DFT results

formula  symmetry  functional  result
F$_8$O$_5$Y$_6$  C222, orthorhombic  DFT (r2SCAN)  average QTAIM charge of Y 2.31 e; average QTAIM charge of O -1.44 e; average QTAIM charge of F -0.83 e
tetragonal ErFe4Al8 intermetallic  I4/mmm  DFT (r2SCAN)  reflectance (λ = 450 nm) 47 %; reflectance (λ = 550 nm) 46 %; reflectance (λ = 633 nm) 52 %; reflectance (λ = 650 nm) 52 %
Au$_3$O$_{12}$Pd$_4$Y  Im-3, cubic  DFT (r2SCAN)  heat of formation -0.80 eV per atom
Ni$_5$SnY$_{12}$  Immm, orthorhombic  DFT (r2SCAN)  n(Sn 5p) per atom summed over filled states 3.3; tin 5p band centre (filled states only, Fermi level at zero) -2.18 eV
IrZnGe2  Cmcm  DFT (r2SCAN)  unscreened intraband plasma energy 4.36 eV; smallest eigenvalue of the unscreened plasma frequency tensor 3.30 eV; lowest volume plasmon energy E$_p$ 18.76 eV; solar absorptance α$_s$ (opaque) 48 %; luminous transmittance T$_{lum}$ for a 10 nm thin film 22 %; bandwidth of hyperbolic dispersion 0.00 eV
SnH$_6$C$_2$OSF$_2$  P-1, triclinic  r2SCAN+rVV10  sulfur electric field gradient (V$_{zz}$) -20.9 ×10²¹ V/m²; asymmetry parameter of the electric field gradient at S 0.45; S NQCC (absolute value) 35.0 MHz; highest nuclear quadrupole resonance frequency of sulfur 18.1 MHz
Al$_2$CaO$_{16}$Si$_6$  P1, triclinic  DFT (r2SCAN)  elastic modulus c$_{24}$ 1.4 GPa; elastic modulus c$_{25}$ -17.2 GPa; elastic modulus c$_{26}$ -15.0 GPa; elastic modulus c$_{34}$ -2.7 GPa; elastic modulus c$_{35}$ -11.9 GPa; elastic modulus c$_{36}$ -6.8 GPa
Mn$_2$Ta  Fd-3m, cubic  DFT (r2SCAN)  Mn NQCC (absolute value) 12.1 MHz; highest nuclear quadrupole resonance frequency of manganese 3.55 MHz